* monolayer ZrS2 on a polar monolayer of α-In2Se3-type In2Te3, 2×2 on √3×√3 cells, rotated by 30°, the polar layer strained to fit, the polar layer's dipole towards ZrS2, which lies on its fourfold side: optB86b-vdW (remark: not checked against measurements; rough, as the gap is nearly or fully closed; sensitive to the choice of valence shells) interlayer binding energy Eb 18.99 meV/Å², van der Waals gap (distance between facing atomic planes) 3.290 Å
* In-Ga-O in the amorphous phase (In:Ga at. ratio 1:2), O atom (bonded to 2 In and 2 Ga; 3.54 Å from the defect) at an O vacancy with one H 2.7 Å away (charge -1; as H on metal; the missing O was bonded to 1 In and 2 Ga; the metals nearest to the vacant site are Ga at 0.8 Å, In at 2.3 Å, Ga at 2.8 Å, Ga at 3.2 Å and Ga at 3.5 Å): r2SCAN (remark: such values missed their lab check; a learned potential made the glass; metals trap two of the electrons, and in HSE06 such forms are almost never as stable as charge +1) ¹⁷O quadrupolar coupling constant C_Q -2.29 MHz, η (EFG) 0.86
* thermal ALD of TiSi2 on Si/Ti-terminated C54-TiSi2(131) (axes a < b < c) from Ti(C6H6)2, then SiHCl3, then H2, doses: 10 Pa for 2 s then 100 Pa for 10 s then 100 Pa for 10 s, with 5 s purges: a mean-field microkinetic model on rev-vdW-DF2 (worse than guessing on published processes) (remark: this model missed its lab check; the model has no sink for the precursor's carbon, so any that stays limits growth; some by-products' volatility is assumed; whether it grows is reversed if a metal atom can join or leave the film with one halogen; rests on which adsorbates are assumed to crowd each other; the precursor may go on decomposing, so the real window may end far lower; the film may be impure; by-products leave only because the model's crowding weakens their binding) ALD window start temperature (temperature scan 50 to 400 °C) 350 °C
* bare (100)-oriented MgO surface, one impact of a neutral 25 eV H atom, perpendicular impact aimed 1.09 Å off a top O and 1.11 Å off a top Mg, slab held at 0 K, depths counted downward from the highest host atom, negative above it: r2SCAN molecular dynamics (remark: one trajectory, not a mean) distance from the projectile to the nearest atom at 34.1 fs 3.18 Å
* reaction SiH3Cl* → SiH2Cl* + H* on Ni-terminated δ-Ni2Si(100) (axes b < a < c) precovered with 5.7 CO per nm², cell cross-section 1.05 nm^2: harmonic transition-state theory on r2SCAN+rVV10//rev-vdW-DF2 (remark: the same calculation in rev-vdW-DF2 missed its lab check on clean surfaces' barriers; the layer rearranges into a higher form than its reference, and a lower one may exist) log10 of the backward rate constant in site⁻¹ s⁻¹ at 300 °C and unit coverages 12.2, log₁₀ of the reaction probability per gas-surface collision at 300 °C, without blocking by the layer 0.0
* sublimation Ag2(C10H19N2)2(s) → Ag2(C10H19N2)2(g) (C10H19N2 has SMILES CC(C)(C)N=C1CCC(C)(C)[N-]1), P21/c phase, molecular solid, 2 formula units in each primitive cell: rev-vdW-DF2 (remark: this method missed its lab check on differences between like compounds; probably too high, as the crystal has no thermal expansion or disorder; a very soft mode may overstate the entropy and pressure) Δ_subS at 298 K and 1 bar 246 J/(mol K)
* gas-phase dissociation W(O)Et4 → W(O)Et3 + C2H5: ωB97M-V//ωB97X-D3(BJ) (remark: not checked against measurements) dissociation energy at 0 K 1.74 eV
* TiC [Fm-3m], Cl_i defect, Cl_C plus the kicked-out C atom, p_HCl = p_H2 = 1 bar, competing compounds not considered: r2SCAN (remark: not checked against measurements; the lowest interstitial has a host atom off its site, which may take a high barrier to reach) base-10 logarithm of the solid solubility of chlorine at 100 °C in atoms per matrix atom -67.4, base-10 logarithm of the solid solubility of chlorine at 400 °C in atoms per matrix atom -39.2, base-10 logarithm of the solid solubility of chlorine at 800 °C in atoms per matrix atom -26.0
* c-In2O3, Na_In defect, In site surrounded by 6 O atoms averaging 2.19 Å away, m_tot(q = +1) = 1 μB, m_tot(q = 0) = 0 μB: DD-r2SCAN (remark: the same atoms are lower as another defect; the carrier changes its orbital on the way; such barriers missed their lab check, and real ones can be far lower) electron capture barrier Eb (classical, CCD, initial charge state q = +1) 0.29 eV, nonradiative electron capture barrier in the Marcus approximation, charge state +1 before capture 0.58 eV
* monoclinic HfO2 [P2_1/c], In_Hf–N_O pair, charge -1, spin 1/2, on the O site with 3 Hf at a mean 2.08 Å, about C1 symmetry, nucleus: Hf with 6 O at 2.04 to 2.25 Å and 1 N at 2.16 Å, 2.16 Å from the atom with the most spin: DD-PBE0 on HSE06 geometries (remark: this charge is never the stable one) integrated spin magnetization in the atom's Voronoi volume -0.005 electrons
* amorphous In-Ga-Zn oxide (In:Ga:Zn = 3:1:1), In atom (bonded to 6 O at 2.08 to 2.39 Å), defect-free, quenched sample 8: HSE06 on r2SCAN geometries (remark: such values missed their lab check, which had only other elements; a learned potential made the glass) ¹¹⁵In quadrupolar coupling constant C_Q -236 MHz
* otherwise H-covered Ge(001) with a (2×1) reconstruction, reaction PCl3(g) → PCl2* + Cl* (dissociative adsorption) at the two atoms of one dimer (bare Ge and bare Ge), periodic surface cell, 2.56 nm²: transition-state theory on HSE06-D3(BJ)//r2SCAN+rVV10 (remark: r2SCAN+rVV10 missed its lab check on barriers; a higher saddle may lie on the way) log₁₀ of the rate of crossing the barrier from the gas, per free site, in s⁻¹, at p = 1 Torr and T = 300 °C 2.9, log₁₀ of the rate of crossing the barrier from the gas, per free site, in s⁻¹, at p = 1 Torr and T = 400 °C 2.7, log₁₀ of the rate of crossing the barrier from the gas, per free site, in s⁻¹, at p = 1 Torr and T = 500 °C 2.5, base-10 logarithm of the rate constant (s⁻¹) at 300 °C, with the adsorbed state as the initial state 6.1, base-10 logarithm of the rate constant (s⁻¹) at 400 °C, with the adsorbed state as the initial state 7.1, base-10 logarithm of the rate constant (s⁻¹) at 500 °C, with the adsorbed state as the initial state 7.8
* SiI2CH2CHCH2(a) → SiICH2CHCH2(a) + I(a) on CoSi2(110)-Co/Si: rev-vdW-DF2 (remark: not checked against measurements; the surface itself rearranges) reaction energy E_rxn, non-interacting separate adsorbates -0.16 eV
* amorphous In-Ga-Zn-O (In:Ga:Zn = 2:1:3), Ga atom (bonded to 4 O; 3.98 Å from the defect) at interstitial H (charge -1; as H on metal; nearest metals In at 1.9 Å, In at 2.0 Å, In at 3.0 Å, Zn at 3.5 Å and Zn at 3.6 Å): HSE06 on r2SCAN geometries (remark: such values missed their lab check; a learned potential made the glass; usually not the lowest form at this charge; includes a lasting rearrangement of the glass) quadrupole interaction constant C_Q of the ⁷¹Ga nucleus -13.7 MHz
* reaction Zr(N(CH3)2)4* → Zr(N(CH3)2)3* + N(CH3)2* on Al-terminated D023-ZrAl3(110): r2SCAN+rVV10//rev-vdW-DF2 (remark: the same calculation in rev-vdW-DF2 missed its lab check) reaction barrier measured from the adsorbed reactant 0.13 eV, Ea,app (from the gas-phase reactant) -2.68 eV
* one Ir atom adsorbed on Si(111) with each topmost Si atom capped by a single F: transition-state theory on rev-vdW-DF2 with r2SCAN+rVV10's prefactor (remark: the same calculation in r2SCAN+rVV10 missed its lab check on barriers; it lies within the top layers, so is no ordinary adatom; the saddle lies beneath the surface; an idealized termination) adatom hop rate per path along the easy diffusion direction at 25 °C 32000 s⁻¹, adatom hop rate per path along the easy diffusion direction at 100 °C 1.2e+06 s⁻¹, adatom hop rate per path along the easy diffusion direction at 250 °C 7.8e+07 s⁻¹, adatom hop rate per path along the easy diffusion direction at 400 °C 7.8e+08 s⁻¹